Simulation summary

orthorhombic IrV₅ in Cmmm, No. 65
functional: PET-MAD-S 1.6 (machine-learned potential)
volume: 13.3 Å³ per atom

CaFe2Si2 in Fmmm
functional: HSE06
remark: doubtful: the cell isn't fully relaxed
volume: 15.6 Å³ per atom

NiVO4 in C2/m
functional: r²SCAN
remark: doubtful
volume: 10.9 Å³ per atom

tetragonal In₅Rh₄Ir in P4/mmm, No. 123
functional: PBEsol
volume: 16.3 Å³ per atom

MgSc2O in R3m
functional: r²SCAN
volume: 17.4 Å³ per atom

Y4Ru2Ag in R-3m
functional: r²SCAN
volume: 23.1 Å³ per atom

tetragonal ScAsS in P4/nmm, No. 129
functional: PET-OMat-S (machine-learned potential)
volume: 18.4 Å³ per atom

monoclinic NiRuIr₂La₂ in C2/m, No. 12
functional: PBEsol
volume: 17.8 Å³ per atom